Formula & Space group & System & Method & Remark & Result \\
\hline
trigonal NbSSe & #156 & 2D form, 1 ML & PBE & - & density of states N(E) averaged over approximately E$_F$ ± 0.2 eV 0.680 states/eV per atom \\
orthorhombic ordered Cd$_{0.25}$Hg$_{0.25}$Zn$_{0.5}$Se$_{0.5}$Te$_{0.5}$ & #25 & - & PBE & doubtful: the gap is so narrow that the bands may be inverted & hole eff. mass (directional harmonic avg.) 0.082 mₑ \\
NiCu & - & (11-20) film, about 7 Å thick ({110} on the underlying cubic axes), with Ag for the outermost Cu & r2SCAN & - & density of states N(E) averaged over approximately E$_F$ ± 0.2 eV 0.764 states/eV per atom; spin polarization around the Fermi energy -60.13 %; max. atomic spin moment m$_s$ 0.649 μB \\
tetragonal TlAlSe$_2$ & #140 & - & rev-vdW-DF2 & - & ΔH$_f$ -0.8 eV/atom \\
BN & - & V$_{B}$ (q = 0) center in a sheet, supercell of 32 atoms, under nitrogen-rich conditions & r2SCAN & - & formation enthalpy 7.7 eV \\
rhombohedral BaHfO$_2$ & #160 & (11-20) facet, 3.7 Å slab & PBE & - & E$_{vac}$ − E$_F$ 2.3 eV \\
rocksalt NaF & #225 & (001) facet, 7.0 Å slab & rSCAN & - & IP 7.3 eV \\
cubic LiPd$_2$Sn & #225 & (110) facet, 9.0 Å slab & r2SCAN & doubtful & density of states N(E) averaged over approximately E$_F$ ± 0.2 eV 0.316 states/eV per atom \\